Computed values

## orthorhombic B₅P₂AsSb₂ in Imm2, orthorhombic, (010) surface plane, 5.1 Å thick film
PET-OMAD-S+D3(BJ) (machine-learned potential) results
remark: doubtful: the cells may differ in a second way, such as a distortion that only some of them made, so their differences needn't come from the stated change
specific surface energy: 1.87 J m-2

## Ca4InSb in P4/mmm, (101) surface, 4.3 Å film
DFT-PBEsol results
specific surface energy: 0.48 J m-2

## monoclinic Ni₃AgSn₃ in Cm, monoclinic, (010) surface plane, 4.1 Å thick film
HISS results
remark: doubtful: it includes the strain energy of another functional's geometry
specific surface energy: 1.12 J m-2

## hexagonal CaIrSn in P6̄2m, hexagonal, (101̄0) surface plane, 12.4 Å thick film
DFT-r2SCAN results
specific surface energy: 1.15 J m-2

## monoclinic CdSnAsSb in Cc, monoclinic, (010) surface plane, 17.9 Å thick film
DFT-PBEsol results
specific surface energy: 0.48 J m-2

## stannite Cu₂CdGeSe₄, (100) surface plane, 11.5 Å thick film
DFT-PBEsol results
specific surface energy: 0.68 J m-2

## tetragonal MgFe₄Sn₆ in I4̄2m, tetragonal, (100) surface plane, 9.8 Å thick film
DFT-PBEsol results
specific surface energy: 1.22 J m-2

## rhombohedral Hf₂AlN in R3̄m, rhombohedral, (112̄0) surface plane, 4.7 Å thick film
SOGGA results
remark: doubtful: it includes the strain energy of another functional's geometry
specific surface energy: 2.23 J m-2